Computed values

Within DFT (LDA), ordered AlAs0.5Sb0.5 [P-4m2, tetragonal] is found to have an elastic constant C13 of 48.28 GPa, an elastic constant C33 of 96.24 GPa, an elastic constant C44 of 44.93 GPa, a Poisson's ratio (Hill average) of 0.269, a Vickers hardness (empirical estimate) of 5.315 GPa and a longitudinal speed of sound in a polycrystal of 5.193 km/s.
Within DFT-PBEsol, CdCaPH [P63mc, hexagonal] is found to have an elastic constant C13 of 33.18 GPa, an elastic constant C33 of 78.04 GPa, an elastic constant C44 of 41.03 GPa, a Poisson's ratio (Hill average) of 0.227, a longitudinal speed of sound in a polycrystal of 5.054 km/s and a transverse speed of sound in a polycrystal of 3.004 km/s.